Simulation summary

r2SCAN on HSE06 geometries predicts that Si_N-B_Si in β-Si3N4 (charge +1, spin 1/2, on the N site with 3 Si at a mean 1.73 Å, about C1 symmetry) has a net spin on all the B atoms of 0.14 electrons, a net spin on all the N atoms of 0.41 electrons and a net spin on all the Si atoms of 0.45 electrons.
PBEsol on HSE06 geometries predicts that a copper-on-boron substitution in c-BN (q = 0, S = 1, near-C2v point group) has a net spin on all the B atoms of 0.07 electrons, a net spin on all the Cu atoms of 0.68 electrons and a net spin on all the N atoms of 1.25 electrons.
r2SCAN on HSE06 geometries predicts that B on Si's site next to Sc on Si's site in 4H-SiC in P63mc (4H polytype, charge -1, spin 1/2, on the hexagonal site of Si and the quasi-cubic site of Si, about Cs symmetry) has a net spin on all the B atoms of -0.01 electrons, a net spin on all the C atoms of 0.87 electrons, a net spin on all the Sc atoms of 0.11 electrons and a net spin on all the Si atoms of 0.03 electrons.